Calculations on Fm-3m PbS (110) on a Cmcm CaPtO3 (110) substrate with r2SCAN+rVV10 yield an interfacial work of separation of 1.69 J/m^2, a shortest interatomic distance across the interface of 1.66 Å and a dipole potential step across the interface of -1.55 eV.
Calculations on I-42d CuGaSe2(110) on F-43m BeTe(110) with r2SCAN+rVV10 yield an interfacial work of separation of 1.16 J/m^2, a shortest interatomic distance across the interface of 2.21 Å and a potential energy step across the interfacial dipole layer of 0.06 eV.
Calculations on P63/mmc La(0001) on I-42d AgGaTe2(101) with r2SCAN+rVV10 (remark: this method failed a lab check: work of separation) yield an interfacial work of separation of 2.54 J/m^2.
With r2SCAN+rVV10, we obtain for R-3m KLaO2 (10-14) on a C2/c ZrMo2O8 (001) substrate an interfacial work of separation of 0.96 J/m^2, a shortest interatomic distance across the interface of 1.79 Å and a dipole potential step across the interface of -2.28 eV.
Calculations on R-3m Ca2AsI (0001) on a P6_3/mmc SrCuAs (11-20) substrate with r2SCAN+rVV10 yield an interfacial work of separation of 0.46 J/m^2, a shortest interatomic distance across the interface of 2.76 Å and a dipole potential step across the interface of -0.10 eV.
Calculations on P6/mmm AlB2 (0001) on a R-3m Cs2O (0001) substrate with r2SCAN+rVV10 (remark: this method failed a lab check: work of separation) yield an interfacial work of separation of 0.55 J/m^2.
Calculations on P4/nmm SnO (001) on a Fm-3m GeTe (100) substrate with r2SCAN+rVV10 yield an interfacial work of separation of 0.30 J/m^2, a shortest interatomic distance across the interface of 3.66 Å and a dipole potential step across the interface of -0.12 eV.
With r2SCAN+rVV10, we obtain for C2/c LuNbO4 (110) on a Pnma SrCaSi (101) substrate an interfacial work of separation of 1.83 J/m^2, a shortest interatomic distance across the interface of 2.35 Å and a dipole potential step across the interface of -0.47 eV.
With r2SCAN+rVV10, we obtain for Fm-3m TbTe (100) on a P-4m2 InGaSb2 (100) [zincblende (110)] substrate (remark: this method failed a lab check: work of separation) an interfacial work of separation of 0.96 J/m^2.
Calculations on Fm-3m K2PdCl6 (100) on a Fm-3m PbSe (100) substrate with r2SCAN+rVV10 yield an interfacial work of separation of 0.21 J/m^2, a shortest interatomic distance across the interface of 3.33 Å and a dipole potential step across the interface of 0.07 eV.
Calculations on P63/mmc PtSb(10-10) on Pm-3m K3OI(100) with r2SCAN+rVV10 (remark: this method failed a lab check: work of separation) yield an interfacial work of separation of 0.94 J/m^2.
Calculations on an AgMg (110)/C-terminated WC (0001) (tungsten carbide structure) stack with r2SCAN+rVV10 yield an interfacial work of separation of 3.83 J/m^2, an adhesion energy Wad (capped at twice the metal's surface energy) of 2.18 J/m^2, a wetting angle of 0 degrees and an interface distance d_int of 1.59 Å.